Calculated properties

Ta5Cr2 in C2/m / DFT-r2SCAN / mean Cr-site bond distance (CN = 8): 2.690 Å